DFT results

ordered Bi$_{2}$Te$_{2}$Se$_{0.5}$S$_{0.5}$ (P2/m) | LDA (VWN) (remark: doubtful: it includes the strain energy of another functional's geometry) | energy relative to the composition-weighted average of Bi$_{2}$Te$_{2}$Se and Bi$_{2}$Te$_{2}$S in their R$\bar{3}$m forms: 2.287 meV per atom